Calculated properties

Task: estimate the HSE06 result for a film with its surfaces parallel to the (100) planes of YMnSiN (slab thickness of about 7 Å, indexed in the ordered cell, Mn atoms nearest the surface replaced with Co).
Answer: net spin moment 0.5 Bohr magnetons per atom